Calculated properties

Task: estimate the GGA-PBEsol result for a rutile (100) TiO2/GeO2 SL (1 and 3 cation planes in turn, stress-free) (remark: not checked against measurements).
Answer: ΔE relative to 0.25 TiO2 (rutile) + 0.75 GeO2 (rutile) 3.5 meV per formula unit